## CdI2-type HfS2, sheet, 2 layers thick
optB86b-vdW results
conduction band minimum below the vacuum level: 5.34 eV

## beta-Si3N4 (space group P63/m), (0001) surface, 4.4 Å film
PBE results
conduction band minimum below the vacuum level: 4.65 eV
expt.: Si3N4 (amorphous): electron affinity = 2.1 eV